Compound & Symmetry & System & Theory & Remark & Result \\
\hline
RhIrMo2 & No. 139 & - & DFT (r2SCAN) & - & (ρλ)_ab 7.090 10⁻¹⁶ Ω m²; ρ0λ along c 8.653 10⁻¹⁶ Ω m² \\
Nb2PtCu & I4/mmm & - & hybrid DFT (HSE06) & - & calculated bandgap energy 0.00 eV \\
Ge2Pb5C & No. 25 & - & DFT (LDA) & doubtful: it includes the strain energy of another functional's geometry & enthalpy of formation 0.44 eV per atom \\
Ti6Nb2VZn3 & Cmmm & +2.4% biaxial strain in the (001) plane & vdW-DF-cx & - & cell volume per atom 16.0 Å3/atom \\
Al2NP & P3m1 & +0.8% biaxial strain in the (11-20) plane & DFT (r2SCAN) & - & cell parameter a 3.479 Å; lattice constant c 5.801 Å; mass density 2.720 g/cc; mean nearest-neighbor separation 2.027 Å; smallest first-neighbour distance of phosphorus 2.249 Å; maximum first-shell bond length around phosphorus 2.370 Å \\
IrTi2 & No. 139 & - & BEEF-vdW & - & cell volume per atom 15.5 Å3/atom \\
Sr2H3Br & No. 164 & - & r2SCAN+D3(BJ) & - & εs 10.1 \\
Ni2VSi2 & No. 139 & on the lattice of TaNi2Si2 & MACE-MPA-0 (machine-learned potential) & - & lowest zone-centre optic mode frequency (negative when imaginary) 34.15 1/cm \\
Zn4CdSeTe4 & No. 44 & - & DFT (LDA) & - & conduction-band effective mass 0.08 m_0 \\
SnHfS3Se & No. 8 & on the lattice of HfPtS3Se & r2SCAN+D3(BJ) & without LO-TO splitting & top zone-centre optical mode 360 1/cm \\
GaInCu2Te4 & No. 82 & - & PET-OMAD-S+D3(BJ) (machine-learned potential) & - & enthalpy of formation -0.13 eV per atom \\
Zn4Au2Pt3Rh3 & No. 139 & -0.8% uniaxial strain along [001] & DFT (r2SCAN) & - & cell volume per atom 14.5 Å3/atom \\
Pt2WSe4Te2 & No. 12 & - & hybrid DFT (HSE06) & doubtful: it includes the strain energy of another functional's geometry & enthalpy of formation -0.16 eV per atom \\
PbSnMo & No. 46 & - & DFT (PBEsol) & - & electronic DOS in a window of about ±0.4 eV centered on the Fermi energy 0.550 states/eV per atom; GH 73.85 GPa; Hill Young's modulus EH 183.4 GPa; maximum phonon frequency at Γ (simulation cell) 203.8 1/cm; enthalpy of mixing ΔH_mix from the I4/mcm end members MoSn2 and MoPb2 13.10 meV per atom; Poisson's ratio νH in the Hill approximation 0.242 \\
RuZr4 & No. 87 & - & PET-MAD-S 1.6 (machine-learned potential) & - & lowest zone-centre optic mode frequency (negative when imaginary) 74.33 1/cm \\
NaSrSeCl & R3m & - & PET-OMat-S (machine-learned potential) & - & lowest zone-centre optic mode frequency (negative when imaginary) 86.87 1/cm; mean phonon thermal conductivity κph at a temperature of 300 K 1.872 W/m·K; κL perpendicular to c at 300 K 2.372 W/m·K; lattice contribution to the c-axis thermal conductivity at 300 K 0.871 W/m·K; average lattice thermal conductivity of the isotopically pure crystal at 300 K 1.880 W/m·K \\
Mo3V4Zr & No. 123 & - & DFT (r2SCAN) & - & cell volume per atom 15.1 Å3/atom \\
Al2GeSe & No. 122 & - & DFT (r2SCAN) & - & lowest zone-centre optic mode frequency (negative when imaginary) 93.75 1/cm; relative permittivity εr (electronic contribution, averaged over directions) 9.216; directionally averaged long-wavelength refractive index 3.036 \\
SrBaNa2Sb2 & No. 115 & - & DFT (LDA) & - & enthalpy of formation -0.80 eV per atom \\
NiCoYLaSe6 & No. 146 & - & DFT (LDA) & - & cell volume per atom 19.5 Å3/atom \\
AlGaCaSe2S2 & No. 4 & +1.6% biaxial strain in the (010) plane & DFT (LDA) & - & E_strain 4.482 meV per atom; average in-plane normal stress (+ tensile, − compressive) 1.867 GPa \\
Al2GaInP3As & No. 8 & - & hybrid DFT (HSE06) & - & calculated bandgap energy 2.10 eV \\
ZnHg3Se3Te & No. 160 & - & DFT (LDA) & - & calculated bandgap energy 0.00 eV \\
FeMnYGe2 & No. 119 & - & DFT (LDA) & - & electronic DOS in a window of about ±0.4 eV centered on the Fermi energy 0.773 states/eV per atom; spin polarization P close to the Fermi level -17.62 % \\